compound  symmetry  system  functional  remark  result
Ti3FeAl4  P4/mmm  in the Mn3FeAl4 lattice  MS-B86bl  doubtful: a control may not isolate what it is meant to, or may not be quite as described  density of states within about 0.2 eV of the Fermi level 0.670 states/eV per atom
In3NAs2  P3m1  -2% equibiaxial strain in (10-10)  DFT-r2SCAN  -  density of states within about 0.2 eV of the Fermi level 0.086 states/eV per atom; energy relative to the unstrained cell 6.551 meV/atom; mean in-plane stress, positive in tension -2.292 GPa
TaVMoRu  F-43m  -  DFT-PBEsol  -  density of states within about 0.2 eV of the Fermi level 0.513 states/eV per atom; shear modulus (Hill average) 118.8 GPa; Young's modulus (Hill average) 309.4 GPa; elastic constant C11 483.2 GPa; elastic constant C12 149.3 GPa; elastic constant C44 94.33 GPa
Si3CSn2  Imm2  -0.75% biaxial strain in the (100) plane  SCAN  -  density of states within about 0.2 eV of the Fermi level 0.107 states/eV per atom
MnAgZnIn  P4mm  ε_[110] = -1.5%, uniaxial  AM05  -  density of states within about 0.2 eV of the Fermi level 0.520 states/eV per atom; mean Fermi velocity 4.092 10⁵ m/s; largest spin moment on one atom 2.967 μB; uniaxial stress, positive in tension -1.167 GPa
TiMoN  Imma  -  r2SCAN+SOC  -  density of states within about 0.2 eV of the Fermi level 0.583 states/eV per atom
FePd2Cu  P4/mmm  uniaxially strained by +1.5% along [001], zero transverse strain  PBEsol+SOC  -  density of states within about 0.2 eV of the Fermi level 0.722 states/eV per atom; largest spin moment on one atom 3.028 μB; largest orbital moment on one atom, in size 0.075 μB
HfAsP  P4/nmm  -  HSE03  -  density of states within about 0.2 eV of the Fermi level 0.302 states/eV per atom
In3SbSe2  Immm  at 0.5 GPa  DFT-r2SCAN  -  density of states within about 0.2 eV of the Fermi level 0.271 states/eV per atom
Nb2RuAg  P4/mmm  -  DFT (LDA)  -  density of states within about 0.2 eV of the Fermi level 0.792 states/eV per atom; mean Fermi velocity 4.890 10⁵ m/s
Hf2TiC3  I4/mmm  -  vdW-DF-cx  -  density of states within about 0.2 eV of the Fermi level 0.140 states/eV per atom
PtCu3Ag2  P-3m1  -  DFT-HSE06  -  density of states within about 0.2 eV of the Fermi level 0.254 states/eV per atom; shear modulus (Hill average) 48.40 GPa; Young's modulus (Hill average) 129.0 GPa; elastic constant C11 226.3 GPa; elastic constant C12 87.80 GPa; elastic constant C13 83.68 GPa